Computed values

Within r²SCAN, TaNb8 (I4/mmm) is found to have a density of states within about 0.4 eV of the Fermi level of 1.356 states/eV per atom.

scheelite-type TcKO<sub>4</sub> was studied in GGA-PBEsol, where its computed smallest direct gap equals 3.373 eV.

Within r2SCAN+SOC, Hf2TaNbGe2 (Immm) is found to have a density of states within about 0.2 eV of the Fermi level of 0.427 states/eV per atom.

A neutral Pd vacancy defect (Vac<sub>Pd</sub>) in InPdPtY (P6<sub>3</sub>mc) (simulation box of 32 atoms) was studied in r²SCAN, where its mean outward shift of the defect site's first shell of neighbours equals -0.014 Å and its largest shift of a host atom equals 0.043 Å.